We ran RPBE ΔSCF on r²SCAN+rVV10 geometries on a C atom (bonded to O and W, and to 3 Mo of the surface) of intact adsorbed W(CO)6 on half-monolayer (2×1) phase of O in triply coordinated sites on Mo(110) (surface coverage 0.89 nm⁻²) (remark: its lab check passed, but had no case like this; at best metastable, as a reacted form is lower) and found that its C 1s binding energy (referenced to the Fermi level, calibrated to one measured line) is 284.47 eV.
We ran r²SCAN ΔSCF on r²SCAN+rVV10 geometries on a C atom (in C2H5O; bonded to 3 H and C) of reacted MeCHO (turned into C2H5O (with H from the slab, on Ru)) on Ru(0001) slab with H adatoms in threefold fcc sites at full monolayer coverage (surface coverage 0.99 nm⁻²) (remark: other products may be lower; the hole is probably overscreened in this small cell) and found that its C 1s binding energy (referenced to the Fermi level, calibrated to one measured line) is 284.88 eV.
When a C atom (in C3H6O; bonded to O and 2 C, and to O of the surface) of reacted acetone (inserted into a surface Si-O bond) on dehydrated a-SiO2 surface carrying free OH groups (1.4 per nm²) alongside strained, exposed Si atoms (surface coverage 0.69 nm⁻²) is calculated with r²SCAN ΔSCF on r²SCAN+rVV10 geometries (remark: its lab check passed, but had no case like this; one small patch, and a learned potential made the glass; the surface is metastable, as it has a lower form; other products may be lower), the C 1s core ionization energy (relative to the vacuum level of the surface with no adsorbate, calibrated using one experimental peak) is 294.10 eV.
When a C atom (in C2H5; bonded to 3 H and C) of reacted ZnEt2 (split into C2H5Zn (on O) and C2H5 (on Al)) on bare α-Al2O3(0001) (coverage 0.73 per nm²) is calculated with HSE06 ΔSCF on r²SCAN+rVV10 geometries (remark: its lab check passed, but had no case like this; other products may be lower), the C 1s core ionization energy (relative to the vacuum level of the surface with no adsorbate, calibrated using one experimental peak) is 288.95 eV.